Simulation summary

crystal  symmetry  system  method  result
orthorhombic SiC (silicon carbide)  No. 65  -  PBE+D3(BJ)  unit-cell parameter a 3.801 Å; b lattice parameter 9.662 Å; c lattice constant 3.153 Å
monoclinic C1 Ge1 Si1  No. 12  Ga_Si defect, 12.5% Ga-doped  GGA-PBE  unit-cell parameter a 11.52 Å; b lattice parameter 3.366 Å; c lattice constant 5.054 Å; average distance from the dopant site to its nearest neighbor 2.051 Å; atomic volume change ΔΩ/Ω0 0.381 %
InAl5N6  P3m1  Zn substituting for Al (site 1 of 5), 1 in 20  GGA-PBEsol  unit-cell parameter a 3.175 Å; c lattice constant 15.54 Å; avg. dopant–NN distance (4 neighbors) 1.998 Å; atomic volume change ΔΩ/Ω0 0.559 %
rhombohedral MnS (manganese monosulfide)  No. 166  -  GGA-PBEsol  unit-cell parameter a 3.574 Å; c lattice constant 8.650 Å
trigonal C3 Nb2 Ta3 V1  No. 156  Sc_Nb defect (site 1 of 2), substituted fraction x = 1/8  GGA-PBEsol  unit-cell parameter a 3.074 Å; c lattice constant 14.59 Å; avg. dopant–NN distance (3 neighbors) 2.242 Å; atomic volume change ΔΩ/Ω0 0.392 %
Nb1 S1 Se1  -  nanosheet  LDA  unit-cell parameter a 3.341 Å; mean nearest-neighbour distance 2.484 Å; thickness between the outermost atoms 3.194 Å; mean bond length at the S site for 3-fold coordination 2.440 Å
LiGaS2  Pmn21  -  GGA-PBEsol  unit-cell parameter a 3.803 Å; b lattice parameter 7.950 Å; c lattice constant 5.363 Å
Hf3ZrNb2N6  P3m1  -  GGA-PBE  unit-cell parameter a 3.193 Å; c lattice constant 15.56 Å
tetragonal Co4 Mn1 Ni3  No. 115  Cu_Ni defect (next to 8 Co, 2 Mn and 2 Ni), 16.7% Cu-doped  GGA-PBE  unit-cell parameter a 3.556 Å; c lattice constant 7.064 Å; avg. dopant–NN distance (12 neighbors) 2.518 Å; atomic volume change ΔΩ/Ω0 0.529 %
monoclinic Cd2 Mg2 Se1 Te3  No. 5  Sb_Te defect (site 1 of 2), 5.56% Sb-doped  r²SCAN  unit-cell parameter a 14.38 Å; b lattice parameter 6.352 Å; c lattice constant 6.382 Å; avg. dopant–NN distance (4 neighbors) 2.814 Å; atomic volume change ΔΩ/Ω0 0.028 %
hcp Co  P63/mmc  Zn substituting for Co, 6.25% Zn  GGA-PBEsol  unit-cell parameter a 2.465 Å; c lattice constant 3.989 Å; avg. dopant–NN distance (12 neighbors) 2.486 Å; atomic volume change ΔΩ/Ω0 1.117 %
orthorhombic C4 Hf1 Nb2 Ta1  No. 65  O_C defect (next to 2 Hf, 2 Nb and 2 Ta), 12.5% O-doped  r²SCAN  unit-cell parameter a 6.370 Å; b lattice parameter 9.058 Å; c lattice constant 3.187 Å; avg. dopant–NN distance (6 neighbors) 2.355 Å; atomic volume change ΔΩ/Ω0 0.093 %